First-principles data

Task: estimate the r2SCAN meta-GGA result for Pt₂AuZn in P4/mmm.
Answer: mean atomic volume 15 A^3/atom

Task: estimate the r2SCAN meta-GGA result for Y₂Ni₂Cu₂ZnCd in Pm (superlattice, 1/1 stacking).
Answer: ρ 7.058 g/cc, average nearest-neighbor distance 2.538 Å, lattice parameter a 5.059 Å, cell length b 4.268 Å, c-axis lattice parameter 6.681 Å and angle β between the conventional lattice vectors a and c 101.9 °

Q: What does WC give for Sc₂Ag₂Cu₂InGa in P-4m2 (superlattice, 1/1 stacking)?
A: The calculated E_gap is 0.0 eV.

Q: What does DFT (PBEsol) give for Ti₃Si in Pmmn?
A: The spectral reflectance at 589 nm is 54.91 %, the real refractive index (589 nm) is 3.470, the optical constant k at λ = 589 nm is 3.286, the real refractive index (193 nm) is 1.681 and the optical constant k at λ = 193 nm is 2.274.